Computed values

r²SCAN run on amorphous Ga-Zn oxide (Ga:Zn = 1:1), Ga atom (neighbours O at 1.79, 1.83 and 1.86 Å; nearest metal Zn at 2.78 Å; 1.91 Å from the defect) with the most spin in its sphere at an O vacancy (charge +1; the missing O was bonded to 1 Ga and 2 Zn; nearest metals Zn at 1.7 Å, Ga at 1.9 Å, Zn at 2.1 Å, Ga at 3.1 Å and Ga at 3.4 Å) (remark: not checked against measurements; a learned potential made the glass; this method's Ga and In couplings were 30 to 70% too small in two measured radicals; the isotropic part lacks core polarization; this form is never the stable one in HSE06) finished: isotropic hyperfine coupling a_iso of gallium-69 = 1062 MHz, gallium-69 principal hyperfine value of least magnitude = 996 MHz, ⁶⁹Ga HFC tensor principal value of intermediate magnitude = 997 MHz, principal value of A(⁶⁹Ga) with the largest magnitude = 1192 MHz
LAK on r²SCAN geometries run on amorphous InGaZnO4 with a low mass density of 5.24 g cm⁻³, Ga atom (neighbours O at 1.84, 1.85, 1.89 and 2.03 Å; nearest metal In at 3.02 Å; 1.76 Å from the defect) at an O vacancy (charge +1; the missing O was bonded to 2 Ga and 1 Zn; nearest metals Ga at 1.8 Å, Ga at 1.8 Å, Zn at 2.2 Å, Ga at 3.2 Å and In at 3.4 Å) (remark: not checked against measurements; a learned potential made the glass; the isotropic part lacks core polarization; this form is never the stable one in HSE06) finished: isotropic hyperfine coupling a_iso of gallium-69 = 522 MHz, gallium-69 principal hyperfine value of least magnitude = 490 MHz, ⁶⁹Ga HFC tensor principal value of intermediate magnitude = 492 MHz, principal value of A(⁶⁹Ga) with the largest magnitude = 582 MHz
LAK on r²SCAN geometries run on a-Ga2O3, Ga atom (neighbours O at 1.86, 1.86 and 1.92 Å; nearest metal Ga at 2.76 Å; 2.95 Å from the defect) with the most spin in its sphere at an O vacancy holding one H (charge 0; as H on metal; the missing O was bonded to 3 Ga; nearest metals Ga at 1.9 Å, Ga at 2.0 Å, Ga at 3.0 Å, Ga at 3.0 Å and Ga at 3.0 Å) (remark: not checked against measurements; a learned potential made the glass; the isotropic part lacks core polarization; this form is never the stable one in HSE06) finished: isotropic hyperfine coupling a_iso of gallium-69 = 3628 MHz, gallium-69 principal hyperfine value of least magnitude = 3547 MHz, ⁶⁹Ga HFC tensor principal value of intermediate magnitude = 3550 MHz, principal value of A(⁶⁹Ga) with the largest magnitude = 3786 MHz
r²SCAN run on amorphous In-Ga-Zn-O (In:Ga:Zn = 1:4:1), Ga atom (neighbours O at 1.83, 1.84 and 1.86 Å; nearest metal Zn at 2.81 Å; 1.77 Å from the defect) with the most spin in its sphere at an O vacancy (charge +1; the missing O was bonded to 2 Ga and 1 Zn; nearest metals Zn at 1.8 Å, Ga at 1.8 Å, Ga at 2.3 Å, Zn at 3.5 Å and In at 3.6 Å) (remark: not checked against measurements; a learned potential made the glass; this method's Ga and In couplings were 30 to 70% too small in two measured radicals; the isotropic part lacks core polarization; this form is never the stable one in HSE06) finished: isotropic hyperfine coupling a_iso of gallium-69 = 1770 MHz, gallium-69 principal hyperfine value of least magnitude = 1696 MHz, ⁶⁹Ga HFC tensor principal value of intermediate magnitude = 1699 MHz, principal value of A(⁶⁹Ga) with the largest magnitude = 1916 MHz
HSE06 on r²SCAN geometries run on amorphous In-Ga mixed oxide with a molar In-to-Ga ratio of 1:5, Ga atom (neighbours O at 1.83, 1.88, 1.97, 2.01 and 2.04 Å; H at 2.05 Å; nearest metal Ga at 2.98 Å; 2.03 Å from the defect) at an O vacancy holding one H (charge 0; as H on metal; the missing O was bonded to 3 Ga; nearest metals Ga at 1.8 Å, Ga at 2.0 Å, Ga at 2.7 Å, Ga at 3.1 Å and Ga at 3.4 Å) (remark: not checked against measurements; a learned potential made the glass; this method's Ga and In couplings were 30 to 70% too small in two measured radicals; the isotropic part lacks core polarization; this form is never the stable one in HSE06) finished: isotropic hyperfine coupling a_iso of gallium-69 = 86.0 MHz, gallium-69 principal hyperfine value of least magnitude = 81.0 MHz, ⁶⁹Ga HFC tensor principal value of intermediate magnitude = 82.0 MHz, principal value of A(⁶⁹Ga) with the largest magnitude = 95.0 MHz
LAK on r²SCAN geometries run on amorphous In-Ga-Zn-O (In:Ga:Zn = 1:3:2), Ga atom (neighbours O at 1.89, 1.90 and 1.91 Å; nearest metal Zn at 2.99 Å; 1.64 Å from the defect) with the most spin in its sphere at an O vacancy (charge +1; the missing O was bonded to 1 In, 1 Ga and 2 Zn; nearest metals Ga at 1.6 Å, Zn at 1.9 Å, Zn at 2.3 Å, In at 2.7 Å and Ga at 3.5 Å) (remark: not checked against measurements; a learned potential made the glass; the isotropic part lacks core polarization; this form is never the stable one in HSE06) finished: isotropic hyperfine coupling a_iso of gallium-69 = 2860 MHz, gallium-69 principal hyperfine value of least magnitude = 2779 MHz, ⁶⁹Ga HFC tensor principal value of intermediate magnitude = 2782 MHz, principal value of A(⁶⁹Ga) with the largest magnitude = 3018 MHz
HSE06 on r²SCAN geometries run on amorphous In-Ga-Zn-O (In:Ga:Zn = 2:1:1), Ga atom (neighbours O at 1.85, 1.89, 2.01 and 2.16 Å; nearest metal In at 3.00 Å; 1.78 Å from the defect) with the most spin in its sphere at an O vacancy (charge +1; the missing O was bonded to 1 In, 1 Ga and 1 Zn; nearest metals Ga at 1.8 Å, In at 2.3 Å, Zn at 2.6 Å, Ga at 3.4 Å and Zn at 3.5 Å) (remark: not checked against measurements; a learned potential made the glass; it may ionize in a larger cell; this method's Ga and In couplings were 30 to 70% too small in two measured radicals; the isotropic part lacks core polarization; this form is never the stable one in HSE06) finished: isotropic hyperfine coupling a_iso of gallium-69 = 1863 MHz, gallium-69 principal hyperfine value of least magnitude = 1809 MHz, ⁶⁹Ga HFC tensor principal value of intermediate magnitude = 1811 MHz, principal value of A(⁶⁹Ga) with the largest magnitude = 1971 MHz
LAK on r²SCAN geometries run on amorphous Ga-Zn mixed oxide with a molar Ga-to-Zn ratio of 5:1, Ga atom (neighbours O at 1.83, 1.83, 1.85 and 1.91 Å; nearest metal Ga at 2.96 Å; 3.72 Å from the defect) at an O vacancy (charge +1; the missing O was bonded to 2 Ga and 1 Zn; nearest metals Ga at 1.6 Å, Ga at 1.7 Å, Zn at 2.2 Å, Ga at 2.9 Å and Ga at 3.2 Å) (remark: not checked against measurements; a learned potential made the glass; the isotropic part lacks core polarization; this form is never the stable one in HSE06) finished: isotropic hyperfine coupling a_iso of gallium-69 = 117 MHz, gallium-69 principal hyperfine value of least magnitude = 113 MHz, ⁶⁹Ga HFC tensor principal value of intermediate magnitude = 113 MHz, principal value of A(⁶⁹Ga) with the largest magnitude = 124 MHz
HSE06 on r²SCAN geometries run on amorphous In-Ga-Zn-O (In:Ga:Zn = 1:3:6), Ga atom (neighbours O at 1.79, 1.81, 1.86 and 1.92 Å; nearest metal Zn at 2.86 Å; 4.04 Å from the defect) at an O vacancy (charge +1; the missing O was bonded to 1 Ga and 3 Zn; nearest metals Ga at 1.8 Å, Zn at 1.9 Å, Zn at 2.1 Å, Zn at 2.6 Å and Zn at 3.3 Å) (remark: not checked against measurements; a learned potential made the glass; this method's Ga and In couplings were 30 to 70% too small in two measured radicals; the isotropic part lacks core polarization; this form is never the stable one in HSE06) finished: isotropic hyperfine coupling a_iso of gallium-69 = 26.2 MHz, gallium-69 principal hyperfine value of least magnitude = 24.5 MHz, ⁶⁹Ga HFC tensor principal value of intermediate magnitude = 24.7 MHz, principal value of A(⁶⁹Ga) with the largest magnitude = 29.2 MHz
LAK on r²SCAN geometries run on amorphous In-Ga-Zn oxide (In:Ga:Zn = 1:2:1), Ga atom (neighbours O at 1.82, 1.82, 1.87 and 1.88 Å; nearest metal Ga at 3.08 Å; 4.44 Å from the defect) at interstitial H (charge 0; as H on metal; nearest metals Zn at 1.9 Å, Ga at 2.7 Å, Ga at 3.0 Å, Ga at 3.2 Å and Zn at 3.4 Å) (remark: a learned potential made the glass; the structure isn't a minimum in HSE06; the isotropic part lacks core polarization; this form is never the stable one in HSE06) finished: isotropic hyperfine coupling a_iso of gallium-69 = 19.9 MHz, gallium-69 principal hyperfine value of least magnitude = 17.1 MHz, ⁶⁹Ga HFC tensor principal value of intermediate magnitude = 17.4 MHz, principal value of A(⁶⁹Ga) with the largest magnitude = 25.3 MHz
r²SCAN run on amorphous Ga-Zn mixed oxide with a molar Ga-to-Zn ratio of 1:5, Ga atom (neighbours O at 1.84, 1.93, 1.94, 1.98 and 2.11 Å; nearest metal Zn at 2.91 Å; 4.17 Å from the defect) at interstitial H (charge 0; as H on metal; nearest metals Zn at 1.7 Å, Zn at 1.8 Å, Zn at 3.0 Å, Zn at 3.1 Å and Zn at 3.3 Å) (remark: a learned potential made the glass; this method's Ga and In couplings were 30 to 70% too small in two measured radicals; the isotropic part lacks core polarization; this form is never the stable one in HSE06) finished: isotropic hyperfine coupling a_iso of gallium-69 = -22.6 MHz, gallium-69 principal hyperfine value of least magnitude = -20.8 MHz, ⁶⁹Ga HFC tensor principal value of intermediate magnitude = -23.5 MHz, principal value of A(⁶⁹Ga) with the largest magnitude = -23.7 MHz
r²SCAN run on amorphous Ga-Zn oxide (Ga:Zn = 1:2), Ga atom (neighbours O at 1.86, 1.93, 1.98 and 1.99 Å; nearest metal Ga at 2.83 Å; 1.75 Å from the defect) with the most spin in its sphere at an O vacancy (charge +1; the missing O was bonded to 1 Ga and 2 Zn; nearest metals Ga at 1.8 Å, Zn at 2.1 Å, Zn at 2.3 Å, Zn at 3.2 Å and Ga at 3.4 Å) (remark: not checked against measurements; a learned potential made the glass; it may ionize in a larger cell; this method's Ga and In couplings were 30 to 70% too small in two measured radicals; the isotropic part lacks core polarization; this form is never the stable one in HSE06) finished: isotropic hyperfine coupling a_iso of gallium-69 = 1525 MHz, gallium-69 principal hyperfine value of least magnitude = 1488 MHz, ⁶⁹Ga HFC tensor principal value of intermediate magnitude = 1489 MHz, principal value of A(⁶⁹Ga) with the largest magnitude = 1597 MHz
HSE06 on r²SCAN geometries run on amorphous Ga-Zn mixed oxide with a molar Ga-to-Zn ratio of 2:1, Ga atom (neighbours O at 1.82, 1.88 and 1.94 Å; nearest metal Ga at 2.98 Å; 1.71 Å from the defect) with the most spin in its sphere at an O vacancy holding one H (charge 0; as H on metal; the missing O was bonded to 3 Ga; nearest metals Ga at 1.7 Å, Ga at 1.7 Å, Ga at 2.0 Å, Ga at 3.3 Å and Zn at 3.4 Å) (remark: not checked against measurements; a learned potential made the glass; this method's Ga and In couplings were 30 to 70% too small in two measured radicals; the isotropic part lacks core polarization; this form is never the stable one in HSE06) finished: isotropic hyperfine coupling a_iso of gallium-69 = 3099 MHz, gallium-69 principal hyperfine value of least magnitude = 3022 MHz, ⁶⁹Ga HFC tensor principal value of intermediate magnitude = 3025 MHz, principal value of A(⁶⁹Ga) with the largest magnitude = 3250 MHz
r²SCAN run on amorphous In-Ga mixed oxide with a molar In-to-Ga ratio of 1:1, Ga atom (neighbours O at 1.87, 1.88, 1.88, 1.93 and 2.11 Å; nearest metal Ga at 3.12 Å; 5.09 Å from the defect) at an O vacancy holding one H (charge 0; as H on metal; the missing O was bonded to 3 In and 1 Ga; nearest metals In at 1.6 Å, Ga at 2.2 Å, In at 2.3 Å, In at 3.3 Å and Ga at 3.6 Å) (remark: not checked against measurements; a learned potential made the glass; this method's Ga and In couplings were 30 to 70% too small in two measured radicals; the isotropic part lacks core polarization; this form is never the stable one in HSE06) finished: isotropic hyperfine coupling a_iso of gallium-69 = 26.6 MHz, gallium-69 principal hyperfine value of least magnitude = 24.6 MHz, ⁶⁹Ga HFC tensor principal value of intermediate magnitude = 25.0 MHz, principal value of A(⁶⁹Ga) with the largest magnitude = 30.2 MHz
r²SCAN run on amorphous In-Ga mixed oxide with a molar In-to-Ga ratio of 2:1, Ga atom (neighbours O at 1.81, 1.82 and 1.84 Å; nearest metal In at 3.20 Å; 1.93 Å from the defect) with the most spin in its sphere at an O vacancy (charge +1; the missing O was bonded to 2 In and 1 Ga; nearest metals Ga at 1.9 Å, In at 2.0 Å, In at 2.7 Å, In at 3.3 Å and In at 3.5 Å) (remark: not checked against measurements; a learned potential made the glass; it may ionize in a larger cell; this method's Ga and In couplings were 30 to 70% too small in two measured radicals; the isotropic part lacks core polarization; this form is never the stable one in HSE06) finished: isotropic hyperfine coupling a_iso of gallium-69 = 1161 MHz, gallium-69 principal hyperfine value of least magnitude = 1106 MHz, ⁶⁹Ga HFC tensor principal value of intermediate magnitude = 1108 MHz, principal value of A(⁶⁹Ga) with the largest magnitude = 1269 MHz
HSE06 on r²SCAN geometries run on amorphous In-Ga-Zn-O (In:Ga:Zn = 1:1:4), Ga atom (neighbours O at 1.85, 1.86 and 1.88 Å; nearest metal Zn at 2.87 Å; 1.78 Å from the defect) with the most spin in its sphere at an O vacancy (charge +1; the missing O was bonded to 1 In, 1 Ga and 2 Zn; nearest metals Ga at 1.8 Å, Zn at 2.0 Å, In at 2.5 Å, Zn at 2.6 Å and Ga at 3.2 Å) (remark: not checked against measurements; a learned potential made the glass; this method's Ga and In couplings were 30 to 70% too small in two measured radicals; the isotropic part lacks core polarization; this form is never the stable one in HSE06) finished: isotropic hyperfine coupling a_iso of gallium-69 = 1538 MHz, gallium-69 principal hyperfine value of least magnitude = 1470 MHz, ⁶⁹Ga HFC tensor principal value of intermediate magnitude = 1472 MHz, principal value of A(⁶⁹Ga) with the largest magnitude = 1671 MHz
HSE06 on r²SCAN geometries run on amorphous In-Ga-Zn-O (In:Ga:Zn = 4:2:3), Ga atom (neighbours O at 1.83, 1.88, 1.89 and 2.28 Å; nearest metal Zn at 2.83 Å; 1.8 Å from the defect) at an O vacancy (charge +1; the missing O was bonded to 1 In and 2 Ga; nearest metals Ga at 1.8 Å, In at 1.9 Å, Ga at 2.9 Å, In at 3.0 Å and Zn at 3.3 Å) (remark: not checked against measurements; a learned potential made the glass; this method's Ga and In couplings were 30 to 70% too small in two measured radicals; the isotropic part lacks core polarization; this form is never the stable one in HSE06) finished: isotropic hyperfine coupling a_iso of gallium-69 = 625 MHz, gallium-69 principal hyperfine value of least magnitude = 578 MHz, ⁶⁹Ga HFC tensor principal value of intermediate magnitude = 581 MHz, principal value of A(⁶⁹Ga) with the largest magnitude = 714 MHz